Calculated properties

[PBE] Hf2Ti7 [Amm2], (010) surface, 13.6 Å film: average DOS within approximately ±0.2 eV of the Fermi level = 1.342 states/eV per atom
[PBE] (11-20) RhCo surface [P-6m2, hexagonal], 7.8 Å film: average DOS within approximately ±0.2 eV of the Fermi level = 1.399 states/eV per atom, near-EF spin polarization = -28.74 %, maximum site-projected spin moment = 2.087 μ_B
[r2SCAN] (100) ZrTiCoSi2 surface [I-4m2, tetragonal], 3.8 Å film: average DOS within approximately ±0.2 eV of the Fermi level = 0.865 states/eV per atom
[r2SCAN] (10-11) PdIr surface [R-3m, rhombohedral], 7.1 Å film: average DOS within approximately ±0.2 eV of the Fermi level = 1.269 states/eV per atom
[r2SCAN+D3(BJ)] D023 ZrAl3 [I4/mmm], (100) surface, 4.0 Å film: average DOS within approximately ±0.2 eV of the Fermi level = 0.570 states/eV per atom
[PBEsol+D3(BJ)] Li3Mg2 [C2/m], (001) surface, 8.9 Å film: average DOS within approximately ±0.2 eV of the Fermi level = 0.526 states/eV per atom
[LDA] WMo, (001) surface slab, about 9 Å thick ({110} on the underlying cubic axes), with Ta for the outermost Mo: average DOS within approximately ±0.2 eV of the Fermi level = 0.711 states/eV per atom
[PBEsol] 1T-RhTe2 [P-3m1], (10-10) surface, 10.2 Å film (remark: doubtful): average DOS within approximately ±0.2 eV of the Fermi level = 0.470 states/eV per atom
[PBE] CuGa2SiN4 [P-6m2, hexagonal]: average DOS within approximately ±0.2 eV of the Fermi level = 0.169 states/eV per atom
[PBE] NbNiSi [F-43m, cubic]: average DOS within approximately ±0.2 eV of the Fermi level = 0.890 states/eV per atom, average vF = 3.278 10⁵ m/s
[PBE] Hf3Sb [P63/mmc, hexagonal]: average DOS within approximately ±0.2 eV of the Fermi level = 1.200 states/eV per atom
[PBE] (0001) MnZn3 surface [P63/mmc, hexagonal], 8.7 Å film (remark: doubtful): average DOS within approximately ±0.2 eV of the Fermi level = 0.456 states/eV per atom, near-EF spin polarization = -4.31 %
[PW91] (010) TiTaSi4 surface [Amm2, orthorhombic], 5.3 Å film: average DOS within approximately ±0.2 eV of the Fermi level = 0.647 states/eV per atom
[PBEsol] InGaBi2 [P-4m2], (001) surface, 14.3 Å film (remark: doubtful): average DOS within approximately ±0.2 eV of the Fermi level = 0.284 states/eV per atom
[r2SCAN+D3(BJ)-ATM] TiAgAl2 [P4/mmm], (110) surface, 6.1 Å film: average DOS within approximately ±0.2 eV of the Fermi level = 0.854 states/eV per atom
[PBEsol] (100) Co2ZrSi2 surface [I4/mmm, tetragonal], 3.7 Å film: average DOS within approximately ±0.2 eV of the Fermi level = 0.895 states/eV per atom
[PBE] (001) W2Mo surface [Fmmm, orthorhombic], 20.2 Å film: average DOS within approximately ±0.2 eV of the Fermi level = 0.625 states/eV per atom
[LDA] (010) CoFe surface [Cmmm, orthorhombic], 10.0 Å film: average DOS within approximately ±0.2 eV of the Fermi level = 1.117 states/eV per atom, near-EF spin polarization = -60.26 %, maximum site-projected spin moment = 2.686 μ_B
[PBE] Al3Sn [I4/mmm], (100) surface, 10.6 Å film: average DOS within approximately ±0.2 eV of the Fermi level = 0.402 states/eV per atom
[LDA] (100) ZrTiSi2 surface [Pmn21, orthorhombic], 3.7 Å film: average DOS within approximately ±0.2 eV of the Fermi level = 0.779 states/eV per atom
[PBE] (110) W surface [Im-3m, cubic], 6.8 Å film: average DOS within approximately ±0.2 eV of the Fermi level = 0.906 states/eV per atom
[revPBE] NiCoAl [F-43m, cubic]: average DOS within approximately ±0.2 eV of the Fermi level = 1.542 states/eV per atom, average vF = 1.794 10⁵ m/s, near-EF spin polarization = -67.13 %, maximum site-projected spin moment = 0.900 μ_B
[r2SCAN+SOC] (110) NaCl-type ThS surface, 6.0 Å film (remark: doubtful): average DOS within approximately ±0.2 eV of the Fermi level = 1.008 states/eV per atom
[PBE] TiMo, (010) surface slab, about 12 Å thick ({110} on the underlying cubic axes), with Ta for the outermost Ti: average DOS within approximately ±0.2 eV of the Fermi level = 1.126 states/eV per atom
[MS2] (010) Pb2Si surface [Imm2, orthorhombic], 20.8 Å film (remark: doubtful: the cells may differ in a second way, such as a distortion that only some of them made, so their differences needn't come from the stated change): average DOS within approximately ±0.2 eV of the Fermi level = 0.304 states/eV per atom
[LDA] CaNi2As2 [I4/mmm], (100) surface, 8.2 Å film: average DOS within approximately ±0.2 eV of the Fermi level = 0.505 states/eV per atom
[PBE] (100) PdNiSi2 surface [Pmn21, orthorhombic], 6.8 Å film: average DOS within approximately ±0.2 eV of the Fermi level = 0.384 states/eV per atom
[vdW-DF-cx] (101) MoNi surface [P4/mmm, tetragonal], 6.4 Å film: average DOS within approximately ±0.2 eV of the Fermi level = 1.060 states/eV per atom
[LDA] NbWS4 [Cm, monoclinic], two-dimensional structure, 1 layer: average DOS within approximately ±0.2 eV of the Fermi level = 0.470 states/eV per atom
[r2SCAN] (11-20) PtAgCu3 surface [R3m, rhombohedral], 8.2 Å film (remark: doubtful): average DOS within approximately ±0.2 eV of the Fermi level = 0.431 states/eV per atom
[PBE] Ge2SbAuTe5 [P3m1], (11-20) surface, 6.3 Å film (remark: doubtful): average DOS within approximately ±0.2 eV of the Fermi level = 0.254 states/eV per atom
[PBEsol] (100) Pd2GeSi surface [P21, monoclinic], 4.9 Å film: average DOS within approximately ±0.2 eV of the Fermi level = 0.252 states/eV per atom